First-principles data

Within hybrid DFT (HSE06), Pb2 S1 Te1(11-20) surface in R-3m (10.9 Å thick layer) is found to have an ionization potential of 4.75 eV.

Within DFT (PBEsol), beta-Ga<sub>2</sub>O<sub>3</sub>(100) surface in C2/m (6.1 Å thick layer) is found to have an ionization potential of 7.11 eV.